Computed values

Q: What does HSE06 give for YNbN2 (Pnma, #62)?
A: The calculated energy gap is 0.00 eV.

Task: estimate the HSEsol result for the (10-11) RaSb2O6 surface (P-31m, #162) (film thickness 11.0 Å).
Answer: calculated energy gap 4.08 eV

Task: estimate the optB86b-vdW result for HfTiSnS6 (P1, #1).
Answer: calculated energy gap 0.45 eV

Task: estimate the HISS result for the (110) RbNa2Bi surface (Fm-3m, #225) (film thickness 16.9 Å).
Answer: calculated energy gap 0.50 eV

Q: What does HSE06@PBE give for SnO2 (Fd-3m, #227)?
A: The calculated energy gap is 3.64 eV.
Experiment gives SnO2 (P42/mnm) a band gap of 3.54 eV.

Task: estimate the r²SCAN+SOC result for PdF3 (P321, #150).
Answer: calculated energy gap 0.00 eV

Q: What does HSE06 give for the (010) ordered CaS0.8Se0.2 surface (C2/m, #12) (film thickness 6.0 Å)?
A: The calculated energy gap is 2.29 eV.

Q: What does HSE06 give for the (100) surface of PtAu (Cmmm) (9.7 Å film)?
A: The calculated energy gap is 0.00 eV.
Experiment gives bulk Au0.5Pt0.5 (alloy) a band gap of 0 eV (metallic, no gap).

Task: estimate the HISS result for the (100) La3B4 surface (Immm, #71) (film thickness 7.9 Å).
Answer: calculated energy gap 0.00 eV

Task: estimate the HSE06 result for ordered Mg0.5Zn0.25Hg0.25Se (Cm, #8).
Answer: calculated energy gap 1.98 eV

Q: What does rev-vdW-DF2 give for the (110) surface of HfTiMoNi (P4mm) (11.2 Å film)?
A: The calculated energy gap is 0.00 eV.

Task: estimate the SCAN result for ordered AlAs0.8Sb0.2 (Imm2, #44).
Answer: calculated energy gap 1.16 eV

Task: estimate the PBEsol+DMFT result for a (100)-oriented slab of Ti2Pd2Ag (roughly 15 angstroms thick, using the ordered phase's crystallographic axes, outermost palladium atoms replaced by gold).
Answer: calculated energy gap 0.00 eV

Q: What does HSE06 give for Rh8Pt (I4/mmm, #139)?
A: The calculated energy gap is 0.00 eV.

Q: What does PBEsol give for the (101) La3Ta2N6 surface (I4/mmm, #139) (film thickness 4.0 Å)?
A: The calculated energy gap is 0.00 eV.

Q: What does HSE06 give for the (010) Sc6Zn5Si surface (Cmmm, #65) (film thickness 14.0 Å)?
A: The calculated energy gap is 0.00 eV.

Q: What does GAM give for NbVB2 (I41md, #109)?
A: The calculated energy gap is 0.00 eV.

Q: What does HISS give for a (10-11)-oriented slab of SrZn2 (≈14 Å thick, Sr → Ca substitution at the outermost Sr sites)?
A: The calculated energy gap is 0.00 eV.

Task: estimate the r²SCAN result for ordered CdPtSi0.5Ge0.5 (Pmc21, #26).
Answer: calculated energy gap 0.00 eV

Task: estimate the HSE06 result for rock-salt ZnO.
Answer: calculated energy gap 2.67 eV
Experiment gives ZnO (phase not stated) a band gap of 3.37 eV (direct, bulk, approximate).

Task: estimate the HISS result for the (11-20) ordered Cd0.25Zn0.75Se0.75Te0.25 surface (P3m1, #156) (film thickness 10.3 Å).
Answer: calculated energy gap 2.51 eV

Q: What does HISS give for the (11-20) surface of TlSbTeO6 (P312) (7.9 Å film)?
A: The calculated energy gap is 3.98 eV.

Task: estimate the PBEsol result for the (110) VRu2Zn surface (Fm-3m, #225) (film thickness 6.3 Å).
Answer: calculated energy gap 0.00 eV

Q: What does HISS give for the (110) surface of Rb3RhH6 (Fm-3m) (12.2 Å film)?
A: The calculated energy gap is 3.80 eV.

Q: What does HSE06+D3 give for Mg2Al2S2Se3 (P-3m1, #164)?
A: The calculated energy gap is 2.43 eV.

Task: estimate the HSE06 result for K2NaYCl6 (R-3, #148).
Answer: calculated energy gap 6.73 eV

Task: estimate the r²SCAN+SOC result for SrZn2InGa (I4mm).
Answer: calculated energy gap 0.00 eV

Q: What does HSE06 give for BaZn2O3 (Immm)?
A: The calculated energy gap is 3.09 eV.

Q: What does PBEsol give for NbMoW5 (Cm, #8)?
A: The calculated energy gap is 0.00 eV.

Task: estimate the r²SCAN result for the (001) NaCdAs surface (Pnma, #62) (film thickness 12.0 Å).
Answer: calculated energy gap 0.29 eV

Task: estimate the r²SCAN result for Ru3Ni2Cu (C2, #5).
Answer: calculated energy gap 0.00 eV

Q: What does PBEsol give for the (10-11) Nb3W2Mo2 surface (R-3m, #166) (film thickness 3.8 Å)?
A: The calculated energy gap is 0.00 eV.